With ωB97M-V//ωB97X-D3(BJ), we obtain for gaseous ScCl2(NMe2) (name: dichloro(dimethylamido)scandium) a cation energy change on optimisation from the neutral molecule's geometry of -0.58 eV and a ΔE for anion relaxation from the neutral equilibrium structure of -0.24 eV.
With rev-vdW-DF2 on r2SCAN+rVV10 geometries, we obtain for the reaction Ta-O + H2S → Ta-SH + H-O of one molecule with one Ta-O bond in Ta2O5 in non-crystalline form (for one representative 1.9 Å Ta–O bond, attacked Ta coordinated by 6 O, leaving O by 2 Ta, Ta–O–Ta angle 141°) (remark: barely checked against measurements; a learned potential made the glass; other bonds change too; probably about 0.2 eV too low, to judge by coupled cluster on molecules; the search is unsure in glasses with a metal; the attacked bond doesn't fully break) a TS energy (relative to the isolated molecule and bare glass) of 2.32 eV and a reaction barrier measured from the molecule's most stable state beside the bond of 0.52 eV.
Calculations on crystalline InGaZnO4 (R3m) at a substitutional V doping level of 1.4×10²¹/cm³ (Ga-site fraction 11.1%) (periodically doped crystal, Ga and Zn segregated by layer, neutral dopants in a Cs configuration, cell held at the pristine r2SCAN size and shape, no spin-orbit interaction) with TASK on r2SCAN geometries (remark: not checked against measurements; another form is close in energy, and other methods may prefer it) yield a VBM shift upon doping, with host-core alignment of 0.041 eV, a band-unfolding weight of the VBM state of 96 %, a V character of the VBM of 0.6 %, a VBM spin splitting (minority − majority) of 0.017 eV, a CBM shift upon doping, with host-core alignment of 0.123 eV and a spectral weight retained by the conduction band edge of 97 %.
Calculations on Pd on Ta's site in ferroelectric LiTaO3 in R3c with DFT-HSE06 (remark: a further charge may be stable) yield a maximum stable charge state, q_max of 2 e and a minimum stable charge state of -5 e.
Calculations on Ti(N(CH3)2)2Cl2 adsorbed on Al-terminated γ-TiAl(110) precovered with 5.8 C2H5 per nm² (1.37 nm² cell) with RPBE//rev-vdW-DF2 (remark: the same calculation in rev-vdW-DF2 missed its lab check on clean surfaces; the surface itself rearranges; may include a further rebuilding of the surface) yield an E_ads (negative if bound) of 0.27 eV.
With DD-r2SCAN, we obtain for nitrogen at an interstitial site in cubic AsGa (global-minimum configuration found for each charge state) (remark: the spin is unsure) a relaxation volume for q = +1, EF at the VBM of 12.4 Å^3, a relaxation volume in charge state +1 with the Fermi level at the conduction band minimum of 30.6 Å^3, a minimum dE_f/dε over defect orientations for biaxial tensile strain in the (001) plane, q = +1, EF at the VBM of -143 meV/%, a largest (most positive) strain derivative of the formation energy among defect orientations, (001) biaxial tension, charge state +1, Fermi level at the valence band maximum of 87 meV/%, a lowest slope of formation energy vs. tensile strain among defect orientations, uniaxial stress along [110], charge +1, Fermi level at the valence band maximum of -70 meV/% and a max. dE_f/dε over orientations (uniaxial stress ∥ [110], tensile ε > 0, q = +1, EF = E_VBM) of 106 meV/%.
Calculations on diffusion of the pair of substitutional Co and a vacancy on Ni sites in bulk MnP-type NiSi with DFT-PBEsol (remark: not checked against measurements) yield a migration barrier Em of 2.67 eV.
With DFT-r2SCAN, we obtain for Cl diffusion along the coherent interface of Rh(111) with Ru(0001) (1:1 coincidence cell, rotation angle 0°, Ru strained by -0.6% and -0.6%) (remark: this method missed its lab check; an idealized interface) a substitutional Cl energy relative to the most stable Cl site there of 0.00 eV, an energy of the Cl_Rh–V_Rh pair relative to the most stable Cl state there of 0.40 eV and a relative stability of the Cl interstitial/interstitialcy (energy above the lowest-energy Cl state there) of 2.50 eV.
With r2SCAN on HSE06 geometries, we obtain for the calcium-manganese pair (Ca_Ga–Mn_Ga) in wurtzite GaN in P6_3mc (charge 0, spin 3/2, about Cs symmetry, nucleus: Ga with 4 N at 1.92 to 1.97 Å, 3.23 Å from the atom with the most spin, mean of 2 alike) (remark: the isotropic part lacks core polarization; in a test radical the isotropic part was over 25% off the all-electron value) a Fermi contact term for ⁶⁹Ga of 34.9 MHz and a ⁶⁹Ga anisotropic hyperfine parameter b (A∥ = a + 2b) of 2.24 MHz.
Calculations on the pre-reactive complex for gas-phase ligand exchange between WHCl4 and BH3 to form WH2Cl3 and BH2Cl (spin-1/2 state) with ωB97X-V yield an additional inter-reactant W–B bond distance of 2.38 Å, a Mayer bond order of the additional W–B bond between the two reactants of 0.50, an additional inter-reactant H–B bond distance of 1.31 Å, a Mayer bond order of the additional H–B bond between the two reactants of 0.51, a Σq_Hirshfeld (atoms of reactant 1) of 0.12 e and a net unpaired spin population on the atoms from the first reactant of 0.98.
With PBE0-D3(BJ)/SMD//B3LYP-D4, we obtain for H2O2 oxidation of the Si–H bond of the Si model cluster SiH(SiH3)2–H in water (1 M etchant, +2 explicit H2O, multi-step oxidation) (remark: this method missed its lab check) a free energy of activation ΔG_act (25 °C, max. rise from reactants or any prior minimum) of 131.2 kJ mol⁻¹ and a log10 k (Eyring, per bond, k in s⁻¹, 25 °C, 1 M etchant) of -10.2.
Calculations on GaN (hexagonal, P63mc) with 2.78% Zr occupancy on the Ga site (1.2×10²¹ cm⁻³) (neutral dopants arranged periodically, fixed undoped r2SCAN cell, without spin-orbit interaction) with DFT-r2SCAN (remark: not checked against measurements) yield an EF − EC (rigid-band approximation, undoped host at the same electron concentration) of 1.338 eV and a rigid-band density of states at the Fermi level of the undoped host at the same electron concentration of 2e+21 per eV per cm³.
Calculations on Ce-doped In2O3 (Ia-3, 6.25% of In sites substituted, 1.9×10²¹ cm⁻³) (neutral dopant in a periodic supercell, site coordinated by 6 O, undoped r2SCAN lattice parameters, site symmetry 2, without SOC) with LAK on r2SCAN geometries (remark: the same calculation in HSE06 missed its lab check; another form is close in energy, and other methods may prefer it; dopant states pin the Fermi level, so the carrier count is an estimate) yield an εF − εv of 3.065 eV, a shift of the absorption edge to higher energy of 1.157 eV, a m*_opt (electrons) of 0.372 mₑ and an unscreened Drude plasma energy of 1.50 eV.
Calculations on the reaction Sn(NMe2)4 → Sn(NMe2)3* + NMe2* (dissociative adsorption) on clean m-ZrO2(-111) (1.33 nm² surface cell) with HSE06-D3(BJ)//r2SCAN+rVV10 (remark: not checked against measurements) yield an E_ads before reaction (negative = bound) of -3.42 eV, a reaction energy relative to the separated reactants of -3.13 eV and a reaction energy from infinitely separated reactants to the product, best site found of -3.71 eV.
Calculations on an ordered alloy formed by replacing 1 out of every 16 Cu atoms with Ag in Cu in Fm-3m (Cu15Ag, neutral, Im-3m symmetry) with RPBE yield an average cell edge a reduced to the host unit cell of 3.713 Å.
Calculations on a free-standing GeO2(101) thin film (rutile, P42/mnm, 10 cation layers) (clean surface) with one-shot HSE06 on r2SCAN+rVV10 orbitals and geometries (remark: this method missed its lab check; the k-mesh can miss a band edge) yield an ionization energy from the bulk VBM averaged over both surfaces of 8.65 eV.
Calculations on an O atom (bonded to 2 In and 2 Zn; 3.84 Å from the defect) (the lower in coupling of 2 such) at an O vacancy holding two H (charge +2; as one H on metal and a hydroxyl; the missing O was bonded to 3 In; nearest metals In at 1.9 Å, In at 2.3 Å, In at 2.7 Å, Zn at 3.3 Å and Zn at 3.4 Å) in a-In-Zn-O (cation ratio In:Zn = 1:1) with DFT-r2SCAN (remark: such values missed their lab check; a learned potential made the glass; includes a lasting rearrangement of the glass) yield a ¹⁷O NMR quadrupolar coupling parameter C_Q of -1.38 MHz and a quadrupolar asymmetry of 0.69.
With r2SCAN+rVV10//rev-vdW-DF2, we obtain for the reaction Ti(N(CH3)2)2Cl2* → Ti(N(CH3)2)2Cl* + Cl* on Si-terminated C54-TiSi2(111) precovered with 7.3 CH3 per nm² (1.36 nm² surface supercell) (remark: the same calculation in rev-vdW-DF2 missed its lab check on clean surfaces' barriers; the layer has a lower arrangement that the search missed; the surface itself rearranges; counts from the reactant's rearranged layer; the top may be too high, as its layer is in a higher form than the reactant's; may include a further rebuilding of the surface; it binds differently on the clean surface) a ΔETS relative to the clean surface (gas-phase reference for both) of 2.13 eV.
With optB86b-vdW on r2SCAN geometries, we obtain for tin diffusion via vacancies in cubic CNb in Fm-3m (Nb-site substitutional–vacancy pair, vacancy also on the Nb site) (remark: the same calculation in r2SCAN missed its lab check; an upper bound) a Q at fixed vacancy concentration of 4.84 eV.
With DD-r2SCAN, we obtain for a tantalum atom occupying a gallium lattice site in CuAu-I ordered In0.5Ga0.5As (ordered alloy, lowest-energy configuration for each charge state) (remark: not checked against measurements) a relaxation volume for q = +1, EF at the VBM of 8.2 Å^3, a relaxation volume in charge state +1 with the Fermi level at the conduction band minimum of 24.1 Å^3, a strain derivative of the defect formation energy, dE_f/dε, for biaxial tension in the (001) plane, q = +1, EF at the VBM of -95 meV/% and a slope of defect formation energy vs. tensile strain, uniaxial stress loading along tetragonal [100], charge +1, Fermi level at VBM of -47 meV/%.
Calculations on transfer of a N(CH3)2 ligand from adsorbed Al(N(CH3)2)2(Cp) to the Al-terminated NiAl(100) surface, leaving Al(N(CH3)2)(Cp)* with optB88-vdW//rev-vdW-DF2 (remark: this method puts whole depositions too far uphill; an adsorbate's ring lies on the surface, and has nearly left its metal) yield a ΔE_rxn (species adsorbed separately) of -0.13 eV.
Calculations on O3 adsorbed on a β-Si3N4(10-10) surface terminated with 4.5 NH2 nm⁻² and 4.5 NH nm⁻² (0.76 intact molecules per nm²) with r2SCAN+rVV10 (remark: not checked against measurements; the gap nearly closes, so it's sensitive to the cell and method; at best metastable, as a reacted form is lower in r2SCAN+rVV10) yield an adsorption energy E_ads (negative = exothermic) of -0.75 eV.
Calculations on HCOOH* → CHOH* + O* on Ru(0001) precovered with 2.9 CH2CHCH2/nm² (1.02 nm² surface supercell) with r2SCAN+rVV10//rev-vdW-DF2 (remark: the same calculation in rev-vdW-DF2 missed its lab check on clean surfaces' barriers) yield an activation barrier relative to the adsorbed reactant of 0.70 eV and a ΔETS relative to the clean surface (gas-phase reference for both) of 0.20 eV.
Calculations on O at an interstitial site in amorphous In-Ga oxide (In:Ga = 3:1 at. ratio) (at a site where it rests at charge 0 as a peroxide ion, with O bonded to In at 2.16 Å, In at 2.25 Å, In at 2.45 Å, and O bonded to Ga at 2.01 Å, In at 2.10 Å, Fermi level at the conduction band minimum, against ½O2) with DFT-HSE06 (remark: a learned potential made the glass; not checked against measurements, and a related check on crystals missed; one site in one model) yield an E^f (q = -2) of -0.44 eV.
With DFT-r2SCAN, we obtain for an O atom (bonded to 4 In; 3.95 Å from the defect) at an O vacancy (charge 0; the missing O was bonded to 3 In and 1 Zn; nearest metals Zn at 1.7 Å, In at 2.0 Å, In at 2.2 Å, In at 2.8 Å and Zn at 3.0 Å) in amorphous multicomponent oxide with In, Ga and Zn cations in a mole ratio of 5:1:3 (remark: not checked against measurements; a learned potential made the glass; it may ionize in a larger cell; with the core hole its sign may differ) an initial-state O 1s core-level binding energy shift relative to the O average in the defect-free film of 0.04 eV and an initial-state O 1s core-level binding energy shift relative to the same atom in the defect-free structure of -0.03 eV.
With DFT-r2SCAN, we obtain for Mo3Si in Pm-3n (Cr3Si-type structure, in shear on (001) along [010], other stresses relaxed) a bond distance r_Mo–Si (bond with the largest elongation, shear strain 17.5%) of 2.996 Å, a bond distance r_Mo–Si (bond with the largest elongation, shear strain 21%) of 3.068 Å, a bond distance r_Mo–Si (bond with the largest elongation, shear strain 24.5%) of 3.144 Å and a bond distance r_Mo–Si (bond with the largest elongation, shear strain 28%) of 3.220 Å.
Calculations on SiMe3(NMe2) adsorbed on AlN(0001), with OH on three in four of the top Al atoms and H2O on the rest (1.00 intact molecules per nm²) with r2SCAN+rVV10 (remark: not checked against measurements; the slab has an unscreened polarization field; the surface is metastable, as it has a lower form) yield an adsorption energy E_ads (negative = exothermic) of -0.70 eV.
With DFT-r2SCAN, we obtain for Ru substituting for Al at the Σ11 (113)[1-10] symmetric tilt grain boundary in L12 Al3Sc (one solute atom per 1.11 nm²) (remark: not checked against measurements) a Rice-Wang ΔW_sep per solute, no solute migration to a better surface site after cleavage (< 0 embrittling) of 0.17 eV, a change in ideal work of separation per area, solute remaining where cleavage leaves it of 0.02 J m-2 and a surface segregation energy from a substitutional site in bulk Al3Sc, solute left at its as-cleaved site (negative if bound) of 0.25 eV.
Calculations on the silicon-zirconium pair (Si_Al–Zr_Al) in α-Al2O3 in R-3c (charge +1, spin 1/2, about C1 symmetry, nucleus: O with 4 Al at 1.89 to 1.99 Å, 3.05 Å from the atom with the most spin) with PBEsol on HSE06 geometries (remark: this charge is never the stable one) yield a ¹⁷O isotropic hyperfine coupling constant of -15.2 MHz, an A_dip(¹⁷O) (A∥ = A_iso + 2A_dip) of -1.26 MHz, an oxygen-17 quadrupole coupling constant (QCC) of 2.32 MHz and a spin-up minus spin-down electron count in the atom's Voronoi cell of 0.015 electrons.
Calculations on a Si atom (bonded to 1 F at 1.58 Å, 2 O at 1.64 to 1.66 Å and 1 N at 1.76 Å; bonded to the added F; 2.5 Å into the amorphous Si4O5N2 from the interface) at an O vacancy with added 2 F (charge 0; 1.5 Å into the amorphous Si4O5N2 from the interface) in a stack of Si4O5N2/Si(001) interface with DFT-HSE06 (remark: one small model of the interface) yield a net charge on Si from ground-state IAO population analysis of 1.81 e.
With ωB97X-D3(BJ), we obtain for the transition state of the gas-phase protolysis Ta(CH3O)3(NH2)2 + NH3 → Ta(CH3O)2(NH2)3 + CH3OH (singlet path) a length of the breaking Ta–O bond of 2.28 Å, a Ta-O Mayer bond order (breaking bond) of 0.43, a length of the breaking H–N bond of 1.37 Å, a H-N Mayer bond order (breaking bond) of 0.38, a forming Ta–N bond length of 2.23 Å and a Mayer bond index for the forming Ta-N bond of 0.67.
Calculations on the oxygen-vacancy pair (O_i–v_Zr) in orthorhombic Si2Zr in Cmcm with DFT-PBEsol (remark: not checked against measurements) yield a formation energy relative to the most stable O site in the extreme Zr-rich limit, where a native defect has zero formation energy of 4.03 eV, a formation energy relative to the most stable O site in the extreme Si-rich limit, where a native defect has zero formation energy of 0.00 eV and a defect formation energy relative to the lowest-energy O site, with chemical potentials halfway between their extremes of 1.30 eV.